{"formula": "pyrite-type nickel diarsenide", "sg": "Pa-3, no. 205", "xc": "r²SCAN", "ΔEf [eV atom⁻¹]": -0.3}
{"formula": "Li3Hf5Co3Ni2Ge5", "sg": "C2", "xc": "r2SCAN+rVV10", "ΔEf [eV atom⁻¹]": -0.6}